DFT results

formula & symmetry & system & functional & remark & result & lab value \\
\hline
tetragonal Bi1 O4 V1 & I4₁/amd & constrained to the YVO₄ lattice & HSE06+BSE & - & index of refraction at 589 nm (excitons included) 2.553 & unstrained Bi1 O4 V1 (phase not stated): refractive index 2.45 (at 670 nm, mean index) \\
monoclinic Ni1 P1 Se3 & C2/m & +3.6% biaxial strain parallel to (001) & HSE12s & not the ground state & calculated band gap 2.09 eV & unstrained Ni1 P1 Se3 (C2/m): optical gap 1.2 eV \\